| Compound | Space group | Theory | Colour CIELAB (L*) | Colour CIELAB (a*) | Colour CIELAB (b*) | Colour CIELAB (C*) |
|---|---|---|---|---|---|---|
| Fe2VGa | P4/mmm | DFT (r2SCAN) | 80 | 3 | 0.00 | 3 |
| orthorhombic Ga3Hf4Rh | Pmm2 | DFT (r2SCAN) | 76 | 4 | 3 | 5 |
| Cu2InTe3 | Imm2 | r2SCAN+rVV10 | 60 | -3 | 3 | 4 |
| HfOsAs | P-62m | DFT (r2SCAN) | 76 | 0.00 | -2 | 2 |
| tetragonal HfSc5Zn4 | P4/mmm | DFT (r2SCAN) | 74 | 0.00 | 0.00 | 0.00 |
| tetragonal Co5Sc4Ti | P4/mmm | DFT (r2SCAN) | 75 | -2 | -3 | 4 |
| tetragonal AuHfPdTi | P4mm | DFT (r2SCAN) | 76 | 2 | 0.00 | 2 |
| orthorhombic Ni4Y3Zn2 | Amm2 | DFT (r2SCAN) | 81 | 1 | 5 | 5 |
| hexagonal Cu6Mg6Zn | P6/mmm | DFT (r2SCAN) | 92 | -1 | 1 | 1 |
| SrAu4Al | Cmcm | DFT (r2SCAN) | 90 | -2 | 4 | 4 |
| monoclinic AsCuNb2 | P21/m | DFT (r2SCAN) | 77 | 1 | 2 | 2 |
| hexagonal CLu2Te | P63/mmc | DFT (r2SCAN) | 67 | -3 | 3 | 4 |
| tetragonal AgCu4La2Sn3 | P-4m2 | DFT (r2SCAN) | 76 | 1 | 4 | 4 |
| tetragonal IrLa5S4 | I4/mmm | r2SCAN+rVV10 | 58 | 3 | -4 | 5 |
| orthorhombic NbNi3Pd2 | Cmmm | DFT (r2SCAN) | 84 | -2 | 0.00 | 2 |
| tetragonal In5Li2 | P4/mbm | DFT (r2SCAN) | 95 | 0.00 | 0.00 | 0.00 |